DFT results

Formula  Symmetry  System  Method  Remark  Result
diffusion of the pair of substitutional Sb and a vacancy on Si sites along the (211) twin boundary in C11b WSi2  -  -  RPBE  not checked against measurements  energy change on moving the defect from bulk WSi2 to the boundary (negative if energetically favourable) -1.42 eV
rhombohedral perovskite LaAlO3  -  vacancy–nitrogen complex (V_La–N_O), in its lowest form at each charge  HSE06  rough, as the host's stress is far from linear; the supercell may bias an open shell's anisotropy; not checked against measurements  ΔE^f (q = +1, E_F = E_v, hydrostatic, ΔV/V_0 = -1.5%) 52 meV; ΔE^f (q = +1, E_F = E_v, hydrostatic, ΔV/V_0 = +1.5%) -65 meV; change in defect formation energy at +2% biaxial strain in the (001) plane for charge state +1, with the Fermi level at the VBM -64 meV; formation enthalpy change of the defect in charge state +1 with uniaxial loading along [100] to -1% strain, preferred orientation, Fermi energy at the valence-band edge 71 meV
diamond cubic Si  -  carbon–carbon complex (C_Si–C_Si), net spin 1 μB at charge -1 and 0 μB at charge -2  DD-r2SCAN  the pair isn't bound at some charges  (2-/-) defect level above the top of the valence band 0.96 eV; (2-/-) defect level below the bottom of the conduction band 0.19 eV
OH-terminated SiO2(101) (α-cristobalite, single silanols, 4.9 OH nm⁻²)  -  etch step (*O)2SiCl2 + Cl2(g) → (*O)SiCl3 + *OCl (Cl2 breaking the Si-O back bond; once the site has reacted with 1 HCl), 1.63 nm² cell  transition-state theory on RPBE//r2SCAN+rVV10  r2SCAN+rVV10 missed its lab check on barriers; a lower path may exist; this method's largest rise lies between other states  base-10 logarithm of the reaction rate in s⁻¹ per unoccupied site, starting from the gaseous reactant at 1 Torr and 25 °C -45.2; base-10 logarithm of the reaction rate in s⁻¹ per unoccupied site, starting from the gaseous reactant at 1 Torr and 250 °C -25.1; base-10 logarithm of the reaction rate in s⁻¹ per unoccupied site, starting from the gaseous reactant at 1 Torr and 600 °C -14.2
2H-WSe2  No. 194  oxygen–nitrogen complex (O_Se–N_Se), 2H polytype, at the measured lattice, charge -1, C3v symmetry, local vibrational mode: the 5th highest of 5, mostly of atoms other than the defect's N and O, degenerate, in a phonon gap  r2SCAN  -  kinetic energy fraction of the mode localised on the largest contributor of the 3 W neighbours at 2.02 Å from the defect N 0.12; squared amplitude of the normalized mass-weighted eigenvector on a W atom 2.02 Å from the defect N, 2nd largest of 3 such values 0.12; squared amplitude of the normalised mass-weighted eigenvector on a W atom 2.02 Å from the defect N, 3rd largest of 3 such values 0.12; fraction of the mode's kinetic energy on a nearby Se atom 0.06
cubic AuAl2  No. 225  unsupported (110) film with a thickness of 1.49 nm, made, 7 atomic layers, 300 K, current along [1-10]  PBEsol on rescaled r2SCAN geometries  not checked against measurements  ballistic conductance divided by width (G_b/W) 13.2 G₀/nm; Sharvin conductance per unit area 0.690 ×10¹⁵ S/m²; ballistic G/A as a fraction of the bulk value 0.962; bulk-normalized conductivity (CRTA, same τ as bulk) 0.780
bare Ge(100) slab with p(2×2) dimer buckling  -  surface Ge atom (bonded to 3 Ge, and to O of the adsorbate; 0.7 Å below the adsorbate-free surface's top heavy atom) beside intact adsorbed AlMe2(OiPr), coverage 0.78 per nm²  HSE06 ΔSCF on r2SCAN+rVV10 geometries  its lab check passed, but had no case like this; a 3p hole stands in for the 3d one  Ge 3d5/2 binding energy (referenced to the vacuum level of the adsorbate-free surface, calibrated to one measured line) 34.22 eV; Ge 3d5/2 chemical shift referenced to the substrate's own Ge 3d5/2 line 0.40 eV
a-In–Ga–Zn–O with cation ratio In:Ga:Zn = 3:1:1  -  O atom (bonded to 3 In; 2.92 Å from the defect) at interstitial H (charge -1; as a hydroxyl; nearest metals In at 2.7 Å, In at 2.7 Å, In at 2.7 Å, In at 2.8 Å and Ga at 3.1 Å)  r2SCAN  such values missed their lab check; a learned potential made the glass; metals trap two of the electrons, and in HSE06 such forms are almost never as stable as charge +1; includes a lasting rearrangement of the glass  C_Q(¹⁷O) 4.66 MHz; electric-field-gradient (EFG) asymmetry η 0.24
SiMe3(NMe2) adsorbed on bare Cu(110)  -  coverage 0.93 per nm², intact  rev-vdW-DF2  the same calculation in r2SCAN+rVV10 missed its lab check  adsorption energy (negative if bound) -1.01 eV
the aqueous cleavage of the Si-O bond of Si(OSiH3)3-OH (a cluster model of SiO2) by H3PO4 with H3O⁺  -  3 further explicit waters, etchant at 1 mol/L, its parts already together, associative path  ωB97M-V/SMD//B3LYP-D4  this method missed its lab check; in ωB97M-V/SMD it lies below a neighboring minimum, so is no barrier from that side  Gibbs energy of the Si–O cleavage transition state (TS2) at 25 °C measured from the reactants at infinite separation 59.3 kJ/mol
anatase TiO2 with 4 Ti replaced by Sb and 1 Ti vacancy per 12 f.u.  -  lowest arrangement found, stress-free, space group P1, the ideal anatase cell's axes a ≤ b  LDA  the same calculation in PBEsol on the r2SCAN+rVV10 structure missed its lab check  high-frequency dielectric constant along a 5.24; ε^∞_bb 5.25; cc component of the high-frequency dielectric tensor ε_∞ 5.09
S substituting for Co at the coincidence interface of Si-terminated CoSi2(111) with Ta-terminated WC-type TaN(0001)  -  substituting for Co 1.8 Å from the interface plane, one solute atom per 0.86 nm², matched at 7:12 surface cells, rotated by 10.9°, TaN strained by -2.2% and -2.2%  r2SCAN  not checked against measurements; an idealized interface, with no sites tried inside the TaN  segregation energy E_seg (zero: solute substituting in bulk CoSi2, negative: bound) 0.62 eV
amorphous-phase Ga2O3  -  Ga atom (bonded to 4 O at 1.82 to 1.86 Å) (the higher in coupling of 2 such), defect-free, quenched sample 8  r2SCAN with semicore states  such values missed their lab check; a learned potential made the glass  ⁷¹Ga quadrupolar coupling constant C_Q -12.4 MHz
a-In–Ga–Zn–O with cation ratio In:Ga:Zn = 1:1:2  -  O atom (neighbours Ga at 1.86 Å (which has 3 O), Zn at 1.96 Å (4 O), Zn at 2.09 Å (5 O), Zn at 2.10 Å (4 O); 3.26 Å from the defect) at an O vacancy with one H 3.4 Å away (charge 0; as H on metal; the missing O was bonded to 2 Ga and 1 Zn; the metals nearest to the vacant site are Ga at 1.3 Å, Ga at 2.0 Å, Zn at 2.6 Å, Zn at 3.1 Å and Zn at 3.4 Å)  r2SCAN  not checked against measurements; a learned potential made the glass; this form is never the stable one in HSE06  A_iso(¹⁷O) -25.3 MHz; principal value of A(¹⁷O) with the smallest magnitude -13.3 MHz; intermediate-magnitude principal value of the ¹⁷O hyperfine tensor -13.5 MHz; principal ¹⁷O hyperfine coupling constant of largest magnitude -49.2 MHz
polar orthorhombic (Pca21) HfO2 with La on 6.25% of the cation sites and compensating vacancies on 1.56% of the O sites  -  (111) film at 0% biaxial strain, one quasi-random Hf30La2O63 cell, uniform polarization reversal with the polar and spacer layers swapping roles  LDA  not checked against measurements  ΔE between final and initial polarization states, E_final − E_initial, with dopants kept on their original sites 30.2 meV per formula unit; switched charge density along c divided by two (P_s) 49.9 μC/cm2
amorphous In-Zn mixed oxide with a molar In-to-Zn ratio of 1:2  -  O atom (neighbours Zn at 1.95 Å (which has 4 O), Zn at 1.97 Å (4 O), In at 2.17 Å (5 O), In at 2.48 Å (6 O)), defect-free, quenched sample 6  LAK ΔSCF on r2SCAN geometries  not checked against measurements; a learned potential made the glass  O 1s chemical shift in binding energy, referenced to the average of all O sites in the defect-free film -0.31 eV